SevenNet-l3i5 (machine-learned potential) gives a neutral F interstitial in GaAl3As4 in Amm2 (32-atom cell, from the pure elements) a formation energy E_f of -2.8 eV.
PBEsol predicts that a neutral Ru vacancy in ThRu3B2 in P6/mmm (36-atom cell, from the pure elements) has a formation energy E_f of 2.6 eV.
r²SCAN+D3(BJ) predicts that a neutral vacancy on the indium sublattice (next to 1 As and 3 Sb) in monoclinic In5P2AsSb2 in Cm (vs. pure elements, 30 atoms/cell) (remark: doubtful: it includes the strain energy of another functional's geometry) has a formation energy E_f of 2.3 eV.
PBEsol predicts that a neutral native cadmium interstitial in tetragonal Cd2HgTe3 in I-4m2 (vs. pure elements, 30 atoms/cell) has a formation energy E_f of 0.6 eV.
r²SCAN+D3(BJ) predicts that a neutral Se-on-S antisite in NbWSSe3 in P3m1 (24-atom cell, from the pure elements) has a formation energy E_f of 0.4 eV.
PBEsol predicts that a neutral native iron interstitial in ilmenite TiFeO3 (vs. pure elements, 40 atoms/cell) has a formation energy E_f of 2.5 eV.
revTPSS predicts that a neutral vacancy on the platinum sublattice in pyrite-type PtP2 (in the platinum-rich limit, using a cell of 24 atoms) (remark: doubtful: it includes the strain energy of another functional's geometry) has a formation energy E_f of 5.8 eV.
r2SCAN gives a neutral vacancy on the aluminum sublattice (site 3 of 3) in orthorhombic TiWAl6 in Cmmm (vs. pure elements, 32 atoms/cell) a formation energy E_f of 1.7 eV.
PBE predicts that neutral lithium on the silver site in rhombohedral Li4AgCuBi2 in R3m (vs. pure elements, 32 atoms/cell) has a formation energy E_f of -0.7 eV.
MACE-MPA-0 (machine-learned potential) gives a neutral vacancy on the aluminum sublattice (site 1 of 3) in rhombohedral ScAl3O6 in R3 (vs. pure elements, 40 atoms/cell) a formation energy E_f of 11.5 eV.
vdW-DF-cx gives neutral phosphorus on the arsenic site (site 2 of 3) in rhombohedral In8PAs7 in R3 (vs. pure elements, 32 atoms/cell) (remark: doubtful: it includes the strain energy of another functional's geometry) a formation energy E_f of 0.1 eV.
MACE-MPA-0 (machine-learned potential) predicts that a neutral native arsenic interstitial in cubic Al4AsP3 in P-43m (vs. pure elements, 32 atoms/cell) has a formation energy E_f of 3.3 eV.
PBEsol gives a neutral vacancy on the rhodium sublattice in rhombohedral MoRh in R-3m (-1% biaxial strain in the (0001) plane (cubic {111}), 32-atom supercell, Mo-rich conditions) a formation energy E_f of 3.0 eV.
r2SCAN gives neutral tantalum on the silver site (next to 4 Ag, 6 Al, 2 Ta and 2 Ti) in orthorhombic TiTaAg3Al3 in Pmm2 (vs. pure elements, 32 atoms/cell) (remark: doubtful: it includes the strain energy of another functional's geometry) a formation energy E_f of -0.5 eV.
PBE predicts that a neutral O vacancy (site 3 of 3) in RbLaRu2O6 in P4/mmm (30-atom cell, from the pure elements) has a formation energy E_f of 3.7 eV.
PET-OMAD-S (machine-learned potential) predicts that neutral copper at an interstitial site in cubic Si7C in P-43m (in the silicon-rich limit, using a cell of 32 atoms) has a formation energy E_f of 0.7 eV.